Simulation summary

When tetragonal (P42/nmc) HfO2 with La on 6.25% of the cation sites and compensating vacancies on 1.56% of the O sites (clamped to the polar phase's (111) plane at +3% biaxial strain, in its own lowest orientation, one quasi-random Hf30La2O63 cell) is calculated with r2SCAN+rVV10 (remark: the tetragonal cell is distorted, and is tetragonal only on average), the volume/cation is 34.59 Å3 and the half the trace of the in-plane stress tensor (tensile positive) is 2.5 GPa. When an ordered monolayer of the phosphonic acid C4H11O3P (R-PO(OH)2 → RPO3H* + ½ H2, R = butyl) on bare CoSi2(111), ending in a Si-Co-Si trilayer (4.1 × 10¹⁴ molecules/cm², 2 per cell) is calculated with optB88-vdW on rev-vdW-DF2 geometries (remark: not checked against measurements; a packing that reacted further is lower, so the layer may not last), the energy of reaction per attached molecule starting from the unfunctionalised substrate and the gas (negative if downhill) is -2.42 eV. We ran hybrid DFT (HSE06) on a substitutional Co dopant in Ge (at the measured lattice, charge -1, spin 1, about C3v symmetry, nucleus: Ge with 4 Ge at 2.45 to 2.47 Å, 3.97 Å from the atom with the most spin, mean of 3 alike) (remark: sensitive to the k-mesh; the isotropic part lacks core polarization) and found that its ⁷³Ge Fermi contact hyperfine interaction is -4.56 MHz and its ⁷³Ge anisotropic hf coupling A_aniso (A∥ = A_iso + 2A_aniso) is 0.47 MHz. We ran DD-r2SCAN on a Mg–Hf defect pair (Mg_Si–Hf_Si) in β-N4Si3 (spin magnetic moments of 0 and 1 μB in charge states 0 and -1, respectively) (remark: one vibration describes it poorly; from an extrapolated curve; such values missed their lab check) and found that its Huang–Rhys factor for lattice relaxation after the charge-state change -1 → 0, evaluated in charge state 0 is 18. We ran rev-vdW-DF2 on r2SCAN+rVV10 geometries on single Re atom on freestanding 1T-PtSe2 monolayer with two Se vacancies at nearest sites on opposite faces (remark: the same calculation in r2SCAN+rVV10 missed its lab check; a lower state that displaces an atom of the sheet isn't counted) and found that its binding energy at the most stable site, relative to the free atom (positive = bound) is 5.16 eV. When Zn on Al's site next to interstitial H in alpha-Al2O3 [R-3c] (in its lowest form at each charge) is calculated with DD-r2SCAN (remark: not checked against measurements), the relaxation volume for q = +2, EF at the VBM is 10.9 Å3 and the relaxation volume in charge state +2 with the Fermi level at the conduction band minimum is 27.0 Å3. When the band of the bend of CH bonded to two C and N (mixed with the rock of CH3 bonded to C; C-C stretch of CH3 bonded to C; the lower in wavenumber of 2 such; 2 modes per cell) at the reacting site after the step SiH3(NiPr2) → SiH3* + NiPr2* on bare Mo(110) (1.1 nm² cell) is calculated with r2SCAN+rVV10 (remark: the product may have lower forms), the assigned motion's contribution to the vibrational band is 45 %. When tetragonal P42/nmc ZrO2 with Si and Ti substituting 6.25% and 6.25% of the cations, respectively (no applied stress, one SQS realization with cell contents Zr28Si2Ti2O64) is calculated with r2SCAN+rVV10 (remark: this method missed its lab check; the monoclinic phase is strongly distorted), the total energy relative to monoclinic is -14.5 meV per formula unit.